Computed values

Compound  Symmetry  System  Method  Remark  Result
N(CH3)2* dissociation to CH3NCH2* + H* on the Si-terminated (011) surface of MnP-type RhSi, axes ordered b < a < c, with a precoverage of 12.6 Si per nm²  -  1.58 nm² cell  harmonic transition-state theory on RPBE//rev-vdW-DF2  the surface itself rearranges; the search may have missed a lower arrangement of the layer; the barrier may be too low, as DFT didn't follow the whole path  log₁₀ of the forward rate constant kf (s⁻¹) at 200 °C 6.3; log₁₀ of the forward rate constant kf (s⁻¹) at 300 °C 7.6; log₁₀ of the forward rate constant kf (s⁻¹) at 400 °C 8.5; log10 of the backward rate constant in site⁻¹ s⁻¹ at 300 °C and unit coverages 7.5
HfO2  Pca21  pair made of O-site N and Hf-site Si, charge 0, spin 1/2, on the O site with 3 Hf at a mean 2.10 Å, about C1 symmetry  r²SCAN on HSE06 geometries  this charge is never the stable one; the electron may be partly the host's own  N↑ − N↓ summed over all Hf atoms -0.01 electrons; N↑ − N↓ summed over all N atoms 0.83 electrons; N↑ − N↓ summed over all O atoms 0.19 electrons; N↑ − N↓ summed over all Si atoms -0.01 electrons